Calculated properties

Y2CrCoSi2C (space group Cm); r2SCAN+SOC; orbital moments (spins along [0.93 0 1], Cr) -0.006 μB; orbital moments (spins along [0.93 0 1], Co) 0.023 μB; orbital moments (spins along b, Co) 0.019 μB
CrNiB3 (space group Cmcm); r2SCAN+SOC; orbital moments (spins along b, Cr) -0.018 μB; orbital moments (spins along b, Ni) 0.003 μB; orbital moments (spins along a, Cr) -0.013 μB
MnAl2Te4 (space group P-42m); r2SCAN+SOC; orbital moments (spins along c, Mn) 0.018 μB; orbital moments (spins along a, Mn) 0.030 μB
Hf2Co3Ir (space group R-3m, rhombohedral); r2SCAN+SOC; orbital moments (spins along c, Hf) -0.015 μB; orbital moments (spins along a, Hf) -0.032 μB
MnCoRuZn (space group F-43m); r2SCAN+SOC; orbital moments (spins along [1 −1 1], Mn) 0.020 μB; orbital moments (spins along [1 −1 1], Ru) 0.036 μB; orbital moments (spins along [110], Mn) 0.023 μB; orbital moments (spins along [110], Ru) 0.018 μB
Pb2MnAlO2(BO3)2 (space group P2_1/c, monoclinic); r2SCAN+SOC; orbital moments (spins along b, Mn) -0.017 μB; orbital moments (spins along [1 0 0.32], Mn) -0.017 μB
Y2MnO2Se2 (space group P-4m2); r2SCAN+SOC; orbital moments (spins along c, Mn) 0.012 μB; orbital moments (spins along a, Mn) 0.016 μB
YZr2Co9 (space group R3m, rhombohedral); r2SCAN+SOC; orbital moments (spins along c, Y) -0.018 μB; orbital moments (spins along a, Y) -0.015 μB
Sc2Fe3Ge4 (space group Fmmm, orthorhombic); r2SCAN+SOC; orbital moments (spins along a, Sc) -0.010 μB; orbital moments (spins along b, Sc) -0.010 μB
ZrCo5B2 (space group Immm, orthorhombic); r2SCAN+SOC; orbital moments (spins along c, Zr) -0.010 μB; orbital moments (spins along a, Zr) -0.012 μB
TiCoZn (space group Cmcm, orthorhombic); r2SCAN+SOC; orbital moments (spins along a, Ti) 0.009 μB; orbital moments (spins along a, Co) 0.034 μB; orbital moments (spins along b, Ti) -0.001 μB; orbital moments (spins along b, Co) 0.036 μB
Fe4Co3Ir (space group P4/mmm); r2SCAN+SOC; orbital moments (spins along c, Fe) 0.073 μB; orbital moments (spins along c, Ir) 0.116 μB; orbital moments (spins along a, Fe) 0.073 μB; orbital moments (spins along a, Ir) 0.116 μB
GdBi2O4F (space group P4/mmm, tetragonal); r2SCAN+SOC; orbital moments (spins along c, Gd) 0.016 μB; orbital moments (spins along [110], Gd) 0.016 μB
TiFePtAl (space group F-43m, cubic); r2SCAN+SOC; orbital moments (spins along c, Fe) 0.015 μB; orbital moments (spins along a, Fe) 0.021 μB
GdScO2 (space group R-3m, rhombohedral); r2SCAN+SOC; orbital moments (spins along c, Gd) 0.019 μB; orbital moments (spins along a, Gd) 0.011 μB
MnPd7 (space group Cmmm, orthorhombic); r2SCAN+SOC; orbital moments (spins along a, Mn) 0.015 μB; orbital moments (spins along b, Mn) 0.015 μB
CrNiRuRh (space group Pmmm); r2SCAN+SOC; orbital moments (spins along b, Ru) 0.077 μB; orbital moments (spins along b, Rh) 0.054 μB
Fe4Rh (space group I4/m, tetragonal); r2SCAN+SOC; orbital moments (spins along c, Fe) 0.057 μB; orbital moments (spins along c, Rh) 0.060 μB; orbital moments (spins along a, Fe) 0.055 μB; orbital moments (spins along a, Rh) 0.057 μB
CoCuSb2 (space group P-3m1, trigonal); r2SCAN+SOC; orbital moments (spins along a, Co) 0.027 μB
Cr4Ru (space group I4/m, tetragonal); r2SCAN+SOC; orbital moments (spins along c, Cr) -0.003 μB; orbital moments (spins along a, Cr) -0.003 μB; orbital moments (spins along a, Ru) 0.076 μB
Zr3Co8Al (space group R3m); r2SCAN+SOC; orbital moments (spins along c, Al) -0.003 μB; orbital moments (spins along a, Al) -0.004 μB
Ni2Pt8Cu (space group C2/m); r2SCAN+SOC; orbital moments (spins along b, Ni) 0.002 μB; orbital moments (spins along [0.07 0 1], Ni) 0.022 μB; orbital moments (spins along [0.07 0 1], Cu) -0.003 μB
LaYMn4Ge4 (space group P4/mmm, tetragonal); r2SCAN+SOC; orbital moments (spins along c, Mn) 0.010 μB; orbital moments (spins along a, Mn) 0.012 μB
Mg2FePt9 (space group P4/mmm, tetragonal); r2SCAN+SOC; orbital moments (spins along c, Fe) 0.060 μB; orbital moments (spins along [110], Fe) 0.053 μB